Simulation summary

## InGaO₃(0001) (P6₃/mmc) on HfSe₂(0001) (P3̄m1)
r2SCAN+rVV10 with HSE06 band edges results
VBO (InGaO₃ − HfSe₂): -3.54 eV
CBO (InGaO₃ − HfSe₂): -1.25 eV

## Fe(110) on Sn-ended Zr2SnC(0001) (211 MAX structure)
r2SCAN+rVV10 results
reversible work per unit area to separate the interface into two free surfaces: 3.26 J/m^2
adhesion energy W_ad (capped at twice the metal's surface energy): 3.26 J/m^2
angle of contact: 81.6 °
equilibrium interface separation d_eq: 2.27 Å

## TiAl₃(001) (I4/mmm)/Cu₃NbS₄(100) (P4̄3m) interface
r2SCAN+rVV10 with HSE06 band edges results
remark: this method failed a lab check: a barrier's change between two metals on one substrate
electron injection barrier: 0.819 eV
hole injection barrier: 1.76 eV

## Fm-3m Pd(100) on P4mm BaTiO3(100)
r2SCAN+rVV10 results
minimum distance across the interface d_min: 2.11 Å
interfacial dipole: 0.490 eV

## NbB(010) (Cmcm)/Bi₂Te₂Se(0001) (R3̄m) interface
r2SCAN+rVV10 results
remark: this method failed a lab check: work of separation
work per unit area to separate the interface into two free surfaces: 2.44 J/m^2

## AgYTe₂(001) (P4̄2₁m)/TiS₃(001) (P2₁/m) interface
r2SCAN+rVV10 results
work per unit area to separate the interface into two free surfaces: 0.251 J/m^2
minimum distance across the interface d_min: 3.37 Å
interfacial dipole: -0.0238 eV

## LaZn(100) (Pm3̄m)/BaTiO₃(100) (Amm2) interface
r2SCAN+rVV10 with HSE06 band edges results
remark: this method failed a lab check: a barrier's change between two metals on one substrate
electron injection barrier: 0.200 eV
hole injection barrier: 3.32 eV

## Pt₂B(101̄0) (P6₃/mmc)/AlB₂(0001) (P6/mmm) interface
r2SCAN+rVV10 results
work per unit area to separate the interface into two free surfaces: 3.74 J/m^2
minimum distance across the interface d_min: 2.10 Å
work function difference (Pt₂B minus AlB₂): 1.09 eV

## HfGeO₄(001)–Pb(111) interface
r2SCAN+rVV10 results
remark: this method failed a lab check: a work of adhesion's change between two substrates
reversible work per unit area to separate the interface into two free surfaces: 0.390 J/m^2
adhesion energy W_ad (capped at twice the metal's surface energy): 0.394 J/m^2
angle of contact: 98.9 °

## polar orthorhombic hafnia-structured ZrO₂(110)–AgMg(110) interface
r2SCAN+rVV10 results
equilibrium interface separation d_eq: 2.19 Å

## TaB₂(101̄1) (P6/mmm)/GeS(100) (Pnma) interface
r2SCAN+rVV10 results
remark: this method failed a lab check: work of separation
work per unit area to separate the interface into two free surfaces: 0.884 J/m^2

## Nb₃Mn/amorphous Al₂O₃
r²SCAN results
remark: a learned potential made the glass; this method failed a lab check: effective work function on HfO₂
effective workfunction Φ_eff: 3.66 eV

## amorphous Sr₀.₈Lu₀.₂O₁.₁ in contact with GaN
r2SCAN with hybrid band edges results
remark: a learned potential made the glass
VBO (barrier for holes): 0.175 eV

## TiN(100) (Fm3̄m)/LuN(100) (Fm3̄m) interface
r2SCAN+rVV10 results
remark: this method failed a lab check: work of separation
work per unit area to separate the interface into two free surfaces: 0.914 J/m^2

## Co₂Si(100) (Pnma)/As₂Te₃(201) (C2/m) interface
r2SCAN+rVV10 results
remark: this method failed a lab check: work of separation
work per unit area to separate the interface into two free surfaces: 2.95 J/m^2

## Si(110) (Fd3̄m) on CuAlSe₂(110) (I4̄2d)
r2SCAN+rVV10 with HSE06 band edges results
VBO (Si − CuAlSe₂): 0.671 eV
CBO (Si − CuAlSe₂): -0.523 eV